PBEsol run on Al2B4As3PSb2 [Cm], under uniaxial strain of +3% in the [010] direction (remark: doubtful: the gap is so narrow that the bands may be inverted) finished: effective mass of electrons = 0.33 m0
RS-DDH run on C20H19NO4 [P-1], -3.6% biaxial strain in (010), no Poisson relaxation finished: calculated energy band gap = 3.7 eV
MACE-MPA-0 (machine-learned potential) run on TlRbSn2O3 [R-3m] finished: arithmetic mean of the Voigt and Reuss shear moduli = 12.05 GPa, E_Hill = 29.63 GPa, C11 = 64.35 GPa, C12 = 13.31 GPa, C13 = 1.39 GPa, C33 = 24.89 GPa
RPA@PBEsol run on NiFe [Pm-3m] (remark: doubtful: it includes the strain energy of another functional's geometry) finished: E_f = 0.0 eV atom⁻¹
PBEsol run on HfZr3Pb2As2 [P-3m1], ordering with P-3m1 symmetry, 0% of pairs unlike finished: average DOS within approximately ±0.4 eV of the Fermi level = 0.631 states/eV per atom, energy relative to the ordered P3m1 structure = 0.852 meV/atom
TM run on GaAlAs2 [P3m1], on the lattice of GaAlP2 finished: direction-averaged hole mass m_h (harmonic mean) = 0.271 m0
PBEsol run on alpha-cristobalite germanium dioxide [P4_12_12], uniaxial [110] strain of -2.4%, laterally clamped (remark: doubtful) finished: direction-averaged hole mass m_h (harmonic mean) = 2.552 m0
PBEsol run on Ni2PdCuSn4 [P-3m1] finished: lowest Γ-point phonon frequency excluding acoustic modes (imaginary reported as negative) = 78.58 cm⁻¹
r2SCAN run on Zr4HfWN6 [C2/m] finished: θ_D from the mean sound velocity = 421.0 K
PBEsol run on Al5NAs2Sb2 [R3m] finished: average DOS within approximately ±0.2 eV of the Fermi level = 0.130 states/eV per atom
PBEsol run on Sr2AuAl [Amm2] finished: average DOS within approximately ±0.2 eV of the Fermi level = 0.826 states/eV per atom, avg. Fermi velocity v_F = 3.688 10⁵ m/s, arithmetic mean of the Voigt and Reuss shear moduli = 11.36 GPa, E_Hill = 30.69 GPa, Poisson's ratio (Voigt–Reuss–Hill average) = 0.350, polycrystalline longitudinal sound velocity = 3.015 km s⁻¹
HISS run on YB [Cmcm] finished: calculated energy band gap = 0.0 eV